Calculated properties

rev-vdW-DF2//r2SCAN+rVV10 run on β-Si3N4(0001) surface with 6.0 NH2/nm² and 6.0 NH/nm², reaction N-H* + Al(OMe)3 → N-Al(OMe)2* + MeOH (first ligand exchange), 1.50 nm² cell (remark: r2SCAN+rVV10 missed its lab check on barriers; a higher saddle may lie on the way; a lower path may exist) finished: forward barrier from the adsorbed state = 1.47 eV, transition-state energy relative to the separated reactants = -0.46 eV, back-reaction barrier from the surface-bound products = 0.65 eV
r2SCAN on r2SCAN+rVV10 geometries run on bare Cu(111), O atom (in C3NiO3; bonded to C; one of 3 alike) of the adsorbed product of the step Ni(CO)4 → Ni(CO)3* + CO*, coverage 1.14 per nm² (remark: the product may have lower forms) finished: ground-state q_Bader(O) = -1.14 e, Bader charge on O in the core-hole state, including the charge of the hole = -0.73 e, Bader electrons gained by the adsorbate upon core-hole creation (overestimates the charge transfer) = 0.84
RPBE//rev-vdW-DF2 run on H* on P-precovered, Co/Si-terminated CoSi(100) (5.1 P/nm²), 1.56 nm² cell (remark: the same calculation in rev-vdW-DF2 missed its lab check on clean surfaces) finished: formation energy relative to H2(g) = -0.07 eV
r2SCAN ΔSCF run on CuAu-I ordered GaInAs2 [P-4m2], nearest-neighbor H_i–Be_Ga pair, In and Ga in alternate (001) planes (the real alloy is mostly random), charge 0, atom: Be with 3 As at 2.22 to 2.25 Å, part of the defect (remark: such values missed their lab check, which had only other elements; one k-point can split like atoms by about 0.3 eV) finished: Be 1s core-level shift with respect to Be_Ga in the -1 charge state = 0.59 eV
LAK with a full core hole on r2SCAN geometries run on amorphous In-Zn oxide (In:Zn = 1:5), O atom (neighbours Zn at 1.89 Å (which has 4 O), Zn at 1.97 Å (4 O), Zn at 1.98 Å (4 O), Zn at 2.05 Å (4 O)), defect-free, quenched sample 5, 1 eV broadening, energy scale calibrated to ZnO's measured peak (remark: not checked against measurements; a learned potential made the glass) finished: cross section at the 1st of 2 maxima in the O K-edge NEXAFS spectrum = 1.11 Mb, O K-edge absorption cross section at the 2nd of 2 peaks = 0.48 Mb
r2SCAN-D4/SMD//B3LYP-D4 run on H2F3⁻-mediated Si–N bond breaking in the Si(NH2)2(OH)-N(SiH3)2 cluster model of silicon nitride in water, 3 further explicit waters, etchant at 1 mol/L, associative path (remark: this method missed its lab check) finished: Gibbs free energy of the fourth intermediate (adduct) relative to the separated reactants at 25 °C = -19.3 kJ mol⁻¹, ΔG for forming the fifth intermediate, an adduct, from the separate reactants at 25 °C = -26.3 kJ mol⁻¹, Gibbs free energy of TS6 (Si-N bond cleavage) relative to the separated reactants at 25 °C = -17.0 kJ mol⁻¹, Gibbs energy ΔG of the post-reactive complex relative to the reactants at infinite separation (25 °C) = -110.4 kJ mol⁻¹
binary-encounter-Bethe (BEB) theory on G0W0 levels//ωB97X-D3(BJ) run on gaseous GaH(OH), name: hydrido(hydroxo)gallium (remark: not checked against measurements) finished: peak position of the electron-impact ionization cross section = 82 eV
PBEsol on HSE06 geometries run on HfZrO4 [Pc], Si on Hf's site next to Sr on Hf's site, polar orthorhombic phase, Hf and Zr in alternate (001) planes, charge -1, spin 1/2, about C1 symmetry, nucleus: Zr with 7 O at 2.06 to 2.34 Å, 2.15 Å from the atom with the most spin (remark: this charge is never the stable one; the isotropic part is numerically unsure by about 3 MHz; the isotropic part lacks core polarization) finished: isotropic component of the ⁹¹Zr hyperfine tensor = 0.58 MHz
LAK on r2SCAN geometries run on amorphous oxide of In and Zn in the atomic ratio 2:1, In atom (bonded to 5 O; 3.16 Å from the defect) at interstitial H (charge +1; as a hydroxyl; nearest metals Zn at 2.3 Å, In at 2.6 Å, In at 2.7 Å, In at 2.8 Å and In at 3.0 Å) (remark: such values missed their lab check, which had only other elements; a learned potential made the glass) finished: C_Q (e²qQ/h) of ¹¹⁵In = 179 MHz
PBE0-D3(BJ)//ωB97X-D3(BJ) run on the gas-phase abstraction Al(CH3CH(CH3)O)(CH3)2 + O → Al(CH3CH(CH3)O)(CH2)(CH3) + OH (remark: the same calculation in ωB97M-V missed its lab check on activation energies; the saddle lies below the separated products) finished: TS enthalpy relative to isolated reactants (triplet surface, T = 298 K) = -118.2 kJ mol⁻¹
HSE06 run on H-decorated V_O near the interface between the (001) face of monoclinic HfO2 and amorphous SiO2, 2.0 Å into the amorphous SiO2 from interface 1 (remark: one site in one model; includes a wider rearrangement of the stack; not checked against measurements) finished: binding energy (positive if bound) relative to interstitial H 3.2 Å into the amorphous SiO2 (Fermi level at mid-gap of monoclinic HfO2) = -0.40 eV
RPBE//rev-vdW-DF2 run on Rh(C2H4)2(acac) adsorbed on Rh(211) precovered with 5.6 Al per nm², 1.78 nm² cell, acac: acetylacetonate (remark: the same calculation in rev-vdW-DF2 missed its lab check on clean surfaces; it may split as it lands) finished: adsorbate binding energy (negative = attractive) = -0.65 eV
PBEsol run on cation-codoped polar orthorhombic ZrO2 containing La (12.5% of cation sites) and W (6.25% of cation sites), stress-free, one quasi-random Zr26La4W2O64 cell (remark: not checked against measurements) finished: B_VRH = 175 GPa, GH = 77 GPa
DD-r2SCAN run on α-quartz SiO2 [P3221], nearest-neighbor Mg_Si–Hf_Si pair, in its lowest form at each charge (remark: the pair may not be bound; not checked against measurements) finished: algebraically smallest eigenvalue of Pij, the elastic dipole tensor, in the -2 charge state with EF at the valence-band edge (positive if the crystal expands) = -6.2 eV, intermediate principal value of the elastic dipole tensor (positive = expansive) for charge state -2, Fermi level at the VBM = 9.1 eV, highest elastic dipole principal value for the defect with charge -2, Fermi level at the top of the valence band (expansion positive) = 20.3 eV
r2SCAN on r2SCAN+rVV10 geometries run on surface-hydroxylated bixbyite-structured In2O3(111) bearing 3.4 bridge-bonded OH per nm², surface In atom (bonded to 5 O, and to O of the adsorbate; 1.7 Å below the adsorbate-free surface's top heavy atom; one of 2 alike) beside reacted acetic acid (split into C2H3O2 (on In) and H (on O)), coverage 0.56 per nm² (remark: other products may be lower) finished: ground-state q_Bader(In) = 1.94 e, Bader charge on In in the core-hole state, including the charge of the hole = 2.37 e, spread of the In 3d5/2 initial-state shifts across like atoms (highest minus lowest) = 0.29 eV
TASK on r2SCAN+rVV10 geometries run on a shorted capacitor of wurtzite Al0.67Sc0.33N (0001) between Pt(111) electrodes, 8 cation planes thick, ordered alloy with zigzag chains of the rarer cation, fcc Pt strained to fit the film, abrupt single-domain model, with Al in place of the metal of the electrode's first plane at its top interface, polarized away from the top interface (remark: not checked against measurements; an electrode reconstructed) finished: top-interface electron Schottky barrier shift with respect to the unmodified interface = 0.30 eV
r2SCAN on r2SCAN+rVV10 geometries run on adsorbate-free Ti (0001) facet, surface Ti atom (bonded to 9 Ti, and to Cl of the adsorbate; 0.1 Å below the adsorbate-free surface's top heavy atom; one of 4 alike) beside reacted HfCl4 (split into Cl2Hf (on Ti) and 2 × Cl (on Ti)), coverage 0.84 per nm² (remark: other products may be lower) finished: ground-state q_Bader(Ti) = 0.09 e, Bader charge on Ti in the core-hole state, including the charge of the hole = -0.53 e, spread of the Ti 2p3/2 initial-state shifts across like atoms (highest minus lowest) = 0.07 eV
HSE06 (partly with r2SCAN force constants) + T-matrix and Boltzmann transport run on alpha-Al2O3, Fe_i, charge +1, 3 unpaired electrons, no free-carrier scattering, 1e20 defects/cm³ (remark: the same calculation in r2SCAN missed its lab check on dopants that give free carriers; the defect's scattering is probably a little low; leaves out scattering by the defect's spin or reorientation) finished: in-plane (⊥ c) lattice thermal conductivity at room temperature = 26.3 W m⁻¹ K⁻¹, lattice thermal conductivity along the c axis at room temperature = 27.9 W m⁻¹ K⁻¹
binary-encounter-Bethe (BEB) theory on Hartree-Fock orbitals with an ωB97M-V threshold run on gaseous WCl5(NEt2), name: pentachloro(diethylamido)tungsten (remark: not checked against measurements) finished: total EI cross section (10 eV) = 0.0630 Å², total EI cross section (12 eV) = 0.447 Å², total EI cross section (15 eV) = 3.00 Å², total EI cross section (20 eV) = 9.98 Å², total EI cross section (30 eV) = 20.2 Å², total EI cross section (50 eV) = 28.8 Å²
r2SCAN+rVV10 run on SiH3(NiPr2) adsorbed on chlorinated monoclinic HfO2(-111), with 2.3 terminal Cl and 6.9 bridging Cl per nm², coverage 0.76 per nm², intact finished: energy cost of deforming the surface to its adsorbed geometry = 0.00 eV, E(adsorbate in adsorbed geometry) − E(relaxed free adsorbate) = 0.01 eV, interaction energy (E_int) of the distorted fragments, adsorbate and surface = -0.52 eV, non-local van der Waals contribution to the adsorption energy = -0.40 eV
ωB97X-D3(BJ) run on gas-phase ligand exchange ScCp2Cl + Al(CH3)3 → Sc(CH3)Cp2 + Al(CH3)2Cl finished: r(Sc–C) for the bond formed in the first product = 2.22 angstrom, Mayer bond order of the new Sc-C bond in the first product = 1.03, Hirshfeld atomic charge of scandium in product 1 = 0.47 e, d(Al–Cl) of the new bond in the second product = 2.11 angstrom, Mayer bond order between the newly bonded Al and Cl atoms in the second product = 1.14, Hirshfeld (stockholder) charge on the second product's Al atom = 0.58 e
r2SCAN-D4//ωB97X-D3(BJ) run on protonolysis reaction GeCl4(g) + PH3(g) → GeCl3PH2(g) + HCl(g) finished: ΔHr(T = 298 K) = 25.7 kJ mol⁻¹
ωB97M-V/SMD//B3LYP-D4 with no outer waters run on aqueous [CrO3(H3PO4)], tetrahedral, singlet, ligand bound by 1 phosphoryl O, protonated at phosphoryl O ×3; ligand, in any protonation state: phosphate finished: Wiberg index for Cr bonding to the phosphoryl O of the ligand = 0.43, lowest Cr–oxo Wiberg bond index = 1.63, highest Cr–oxo Wiberg bond order = 1.64
r2SCAN run on ZrSi2 [Cmcm], C49 structure, axes c < a < b, in tension along [001], other stresses relaxed finished: lateral strain normal to both the tensile axis and [100] at 1% elongation = -0.3 %, lateral strain normal to both the tensile axis and [100] at 2.5% elongation = -0.6 %, lateral strain normal to both the tensile axis and [100] at 5% elongation = -1.1 %, lateral strain normal to both the tensile axis and [100] at 7.5% elongation = -1.9 %
r2SCAN run on an extra Sr atom in amorphous HfO2, charge +2, mean over cells (remark: a learned potential made the glass; a saddle is unconfirmed) finished: Bader charge on the strontium (Sr) atom at the migration transition state = 1.54 e, total magnetization at the diffusion saddle point = 0.0 Bohr magnetons, dNN(Sr) at the migration transition state = 2.20 angstrom, distortion energy of the amorphous matrix at the saddle point for migration = 6.46 eV
LAK with a full core hole on r2SCAN geometries run on amorphous oxide of In and Ga in the atomic ratio 3:1, O atom (neighbours In at 2.06 Å (which has 5 O), In at 2.09 Å (6 O), In at 2.11 Å (5 O)), defect-free, quenched sample 6, 1 eV broadening, energy scale calibrated to ZnO's measured peak (remark: not checked against measurements; a learned potential made the glass) finished: cross section at the 1st of 2 maxima in the O K-edge NEXAFS spectrum = 1.11 Mb, O K-edge absorption cross section at the 2nd of 2 peaks = 0.77 Mb
r2SCAN-D4//ωB97X-D3(BJ) run on gas-phase ligand exchange Ru(EtCp)(dmpd) + AlCl3 → Ru(dmpd)Cl + Al(EtCp)Cl2, dmpd: 2,4-dimethylpentadienyl (remark: not checked against measurements; a lower saddle may exist) finished: H(TS) − ΣH(isolated starting reactants) at 298 K for step 1 of 2 on the singlet path = 15.0 kJ mol⁻¹
DD-PBE0 on HSE06 geometries run on C [Fd-3m], nearest-neighbor O_C–Mg_C pair, charge 0, spin 1, about Cs symmetry (remark: such values missed their lab check; the ground state is unsure; not corrected for spin contamination) finished: ZFS parameter D (spin-spin only) = -2854 MHz, magnitude of the zero-field splitting parameter E (spin-spin contribution only) = 239 MHz
B3LYP-D4/C-PCM run on aqueous-phase oxidative attack of H2SO5 on the Ge–Ge bond of a GeH(GeH3)(OH)-GeH3 cluster representing germanium, 3 further explicit waters, etchant at 1 mol/L, its parts already together, multistep oxidation (remark: this method missed its lab check; B3LYP-D4 and ωB97M-V disagree, so the saddle may be misplaced; ωB97M-V's barriers for Ge and SiGe are far above those from measured etch rates) finished: free energy rise between the two structures that determine the ωB97M-V barrier (25 °C) = 72.2 kJ mol⁻¹
r2SCAN+rVV10 run on Ir(111) + 3.9 O/nm² (adsorbed on the bare surface), 0.76 nm² cell finished: number of broken back bonds per cell = 0
r2SCAN+rVV10//rev-vdW-DF2 run on the reaction HCOOH* → CHOH* + O* on Mo(110) precovered with 2.7 N(CH3)2 per nm², 1.12 nm² cell (remark: the same calculation in rev-vdW-DF2 missed its lab check on clean surfaces' barriers; the barrier may be too high, as the path starts above the reactants' lowest state; any barrier to entering the layer is left out) finished: TS energy vs. gas-phase reactant = -1.40 eV
r2SCAN run on NbN [Fm-3m], under a constant hydrostatic pressure of 8 GPa, in shear on (110) along [1-10], other stresses relaxed, stress and strain counted from the hydrostatic state (remark: in r2SCAN the structure is unstable, or nearly so, even before it's strained) finished: minimum Nb–N distance at maximum stress among atoms that are neighbors in the unstrained crystal = 2.08 angstrom, length of the longest original Nb–N bond at the stress maximum = 2.44 angstrom